Simulation summary

According to MS-B86bl, Ba4Sb3 (I-43d) has a density of electronic states g(E) within roughly 0.4 eV on either side of the Fermi level of 0.982 states/eV per atom.
At the BEEF-vdW level, substitutional P on the Se site in chalcopyrite copper aluminum diselenide (sublattice concentration 1/16) shows a calculated widest DOS gap near the Fermi level EF of 1.293 eV and a calculated E_gap (HOMO-LUMO) of 0.000 eV. Experiment gives undoped CuAlSe2 (chalcopyrite, I-42d) a band gap of 2.65 eV (110 K).
According to MS-B86bl, a two-dimensional structure of TiNbSe (P4/nmm) (2 layers thick) has a density of electronic states g(E) within roughly 0.2 eV on either side of the Fermi level of 0.602 states/eV per atom.
At the HSE level, substitutional Ga on the Zn site in MgNi4Zn (F-43m) (sublattice concentration 1/4) shows a density of electronic states g(E) within roughly 0.4 eV on either side of the Fermi level of 0.616 states/eV per atom.
According to mBEEF, Ca substituting for Sr in SrPt2Si (P3212) (1 in 9) has a density of electronic states g(E) within roughly 0.4 eV on either side of the Fermi level of 0.361 states/eV per atom.
At the GGA-PBEsol level, Ni6Au2SnPb11 (Pm) shows an E_f of 0.04 eV per atom.
At the GGA-PBEsol level, a neutral K vacancy (site 1 of 2) in K2SrThS4 (P2/m) (48-atom cell) (remark: doubtful) shows a net spin magnetisation per cell of 0.399 μB and a largest local spin magnetic moment μ_spin of 0.100 μB.
At the GGA-PBEsol level, As substituting for Ga in Ta2GaC MAX phase (P63/mmc) (1 in 8) (remark: doubtful) shows a substitution energy of 0.41 eV.
According to HSE, the (100) surface of Mg2TaN3 (Cmc21) (10.1 Å film) has a surface formation energy of 1.25 J/m2.
According to r²SCAN, the (001) surface of LaY4P5 (Immm) (10.0 Å film) has a density of electronic states g(E) within roughly 0.2 eV on either side of the Fermi level of 0.207 states/eV per atom.
According to r²SCAN, substitutional Pb on the Ni site in wolframite nickel tungstate (sublattice concentration 1/4) (remark: not the ground state) has a substitution energy of 1.29 eV.
According to HSE, KAt (Fm-3m) has an average volume per atom of 49.2 Å3/atom.
At the HSE level, a neutral Al vacancy (site 1 of 3) in ScGa4Al3N8 (Cm) (32-atom cell) (remark: doubtful: the cell, or its vacuum, may be too small for this result) shows a mean outward relaxation of the nearest neighbours around the defect of 0.543 angstrom and a greatest distance moved by any host atom of 0.944 angstrom.
At the r²SCAN level, a neutral Ru vacancy defect in KRuO3 (R-3) (supercell size: 70 atoms, reference: pure elements) (remark: doubtful: the cells may differ in a second way, such as a distortion that only some of them made, so their differences needn't come from the stated change) shows a defect formation enthalpy ΔHf of 4.28 eV.
At the r²SCAN level, the SiGe(0 0 1) surface (Pnnm) (7.9 Å layer with hydrogen surface passivation) shows a valence band maximum below the vacuum level of 4.72 eV.
According to LDA, Hg substituting for Ga in Ba2RuIrGa6 (Fm-3m) (1 in 24) (remark: doubtful: it includes the strain energy of another functional's geometry) has a substitution energy of 0.53 eV.